Computed values

SrCaNb2N2O4 (space group I4mm, #107) by SevenNet-l3i5 (machine-learned potential) (remark: doubtful: the cell and its end members may not have kept one structure) => mixing enthalpy with respect to P4mm SrNbNO2 and P4mm CaNbNO2 2.427 meV/atom